r2SCAN run on hexagonal TiCr2GaC2 in P63/mmc, no. 194, no spin finished: formation enthalpy = -0.33 eV/atom